DFT results

## HfMoN (P4/nmm)
DFT (r2SCAN) results
fully quasi-harmonic mean linear thermal expansivity at T = 300 K computed with r2SCAN: 5.9 ×10⁻⁶ K⁻¹
percentage of the positive CTE contribution offset by negative-Grüneisen modes at 300 K (r2SCAN): 0.00 %